With r2SCAN, we obtain for WSiC2 in R3m an a of 3.099 Å and a cell length c of 16.76 Å.
Calculations on Hg_Mg (site 3 of 3) in monoclinic ordered MgSe0.4Te0.6 in No. 12 (1/15 substitution) with r2SCAN yield an a of 7.082 Å, a b of 4.088 Å, a cell length c of 16.85 Å, an average distance from the impurity site to the 6 nearest atoms of 2.968 Å and a per-atom volume change ΔV/V0 of 1.204 %.
Calculations on tetragonal AlSi2TaO8 in No. 119 with LDA yield an a of 6.219 Å, a cell length c of 5.932 Å, a D_calc of 5.676 g/cm^3, an average nearest-neighbor distance of 1.677 Å and a mean Si–neighbor distance (4 nearest neighbors) of 1.622 Å.
Calculations on In_Ge (site 2 of 2) in trigonal ScGe2SbTe5 in No. 156 (1/8 substitution) with rev-vdW-DF2 yield an a of 4.221 Å, a cell length c of 17.15 Å, an average distance from the impurity site to the 6 nearest atoms of 3.094 Å and a per-atom volume change ΔV/V0 of 0.808 %.
With PBEsol, we obtain for WMoSi4 in C2/m an a of 8.447 Å, a b of 3.196 Å, a cell length c of 6.392 Å, a D_calc of 8.152 g/cm^3, an average nearest-neighbor distance of 2.591 Å and a β (conventional cell) of 112.2 degrees.
Calculations on trigonal AlSb2BiTe5 in No. 156 with rev-vdW-DF2 yield an a of 4.335 Å and a cell length c of 17.35 Å.
With PBE, we obtain for rhombohedral ordered CdSe0.2Te0.8 in No. 160 an a of 4.624 Å, a cell length c of 56.55 Å, a D_calc of 5.478 g/cm^3, an average nearest-neighbor distance of 2.808 Å and a shortest nearest-neighbor distance of 2.685 Å.
Calculations on cubic NiP3 in No. 204 with PBEsol yield an a of 7.739 Å. When it is measured, a = 7.819 Å (skutterudite).
Calculations on Fe_Ga in tetragonal ordered In0.75Ga0.25Te in No. 121 (1/4 substitution) with r2SCAN yield an a of 8.557 Å, a cell length c of 6.991 Å, an average distance from the impurity site to the 4 nearest atoms of 2.630 Å and a per-atom volume change ΔV/V0 of -0.651 %.
With PBEsol, we obtain for N_O (site 3 of 3) in orthorhombic SiO2 in No. 46 (dopant: N, 4.17%) an a of 9.888 Å, a b of 8.632 Å, a cell length c of 5.143 Å, an average distance from the impurity site to the 2 nearest atoms of 1.697 Å and a per-atom volume change ΔV/V0 of 0.434 %.
With r2SCAN, we obtain for Al_Sn in trigonal ordered Sn0.25Si0.75 in No. 156 (1/9 substitution) an a of 3.998 Å, a cell length c of 6.696 Å, an average distance from the impurity site to the 4 nearest atoms of 2.432 Å and a per-atom volume change ΔV/V0 of -1.249 %.
Calculations on Si_In in w-InN (1/18 substitution) with LDA yield an a of 3.472 Å, a cell length c of 5.631 Å, an average distance from the impurity site to the 4 nearest atoms of 1.790 Å and a per-atom volume change ΔV/V0 of -2.389 %.
With PBEsol, we obtain for monoclinic ordered Hf0.5Ti0.5O2 in No. 5 an a of 5.499 Å, a b of 5.506 Å, a cell length c of 5.679 Å, a D_calc of 6.377 g/cm^3, an average nearest-neighbor distance of 1.938 Å and a mean Hf–neighbor distance (6 nearest neighbors) of 2.055 Å. Measurements on Hf0.5Ti0.5O2 (Pbcn) find a density of 7.21 g/cm³.
With PBE, we obtain for Cd2Sn3O8 in C2/m an a of 10.99 Å, a b of 6.393 Å and a cell length c of 5.486 Å.
With r2SCAN, we obtain for S_P (site 2 of 2) in orthorhombic B5P3As2 in No. 44 (1/9 substitution) an a of 3.286 Å, a b of 16.36 Å, a cell length c of 4.626 Å, an average distance from the impurity site to the 4 nearest atoms of 2.024 Å and a per-atom volume change ΔV/V0 of -0.004 %.
Calculations on 15R-SiC in No. 160 with LDA yield an a of 3.058 Å and a cell length c of 37.52 Å. In experiments on SiC (R3m), a = 3.073, c = 37.7 Å (15R).
Calculations on Sb_S in a sheet of Pt3SSe5 (1/4 substitution) with PBEsol yield an a of 6.377 Å, a vertical distance between the top and bottom atoms of 2.960 Å, an average distance from the impurity site to the 3 nearest atoms of 2.648 Å and a per-atom area change ΔA/A0 of 0.591 %.
Calculations on Br substituting for Se in Bi2O2Se in I4/mmm (1 in 5) with PBE yield an a of 3.979 Å, a cell length c of 12.26 Å, an average distance from the impurity site to the 20 nearest atoms of 3.620 Å and a per-atom volume change ΔV/V0 of 1.487 %.
Calculations on W2MoSi6 in C222 with PBEsol yield an a of 4.576 Å, a b of 7.933 Å, a cell length c of 6.593 Å, a D_calc of 8.771 g/cm^3, an average nearest-neighbor distance of 2.556 Å and a shortest nearest-neighbor distance of 2.550 Å.
Calculations on Br_Se in trigonal Sn3SeTe2 in No. 164 (1/4 substitution) with PBEsol yield an a of 4.408 Å, a cell length c of 10.67 Å, an average distance from the impurity site to the 6 nearest atoms of 3.129 Å and a per-atom volume change ΔV/V0 of 2.067 %.
With PBEsol, we obtain for cubic AlAs an a of 5.685 Å. When it is measured, a = 5.661 Å (zincblende, 298 K).
Calculations on Au substituting for Cd (site 5 of 8) in Cd8Zn4Se5S3Te4 in P1 (6.25% Au) with PBEsol yield an a of 8.068 Å, a b of 8.374 Å, a cell length c of 11.03 Å, an average distance from the impurity site to the 4 nearest atoms of 2.685 Å and a per-atom volume change ΔV/V0 of -0.971 %.
With r2SCAN, we obtain for Sn2GeTe3 in C2/m an a of 7.629 Å, a b of 4.405 Å, a cell length c of 10.83 Å, a D_calc of 6.322 g/cm^3, an average nearest-neighbor distance of 3.096 Å and a mean Ge–neighbor distance (6 nearest neighbors) of 3.029 Å.
Calculations on trigonal CaFCl in No. 156 with PBE+D3(BJ) yield an a of 3.938 Å, a cell length c of 13.49 Å, a D_calc of 2.599 g/cm^3, an average nearest-neighbor distance of 2.503 Å and an average interlayer spacing of 13.49 Å.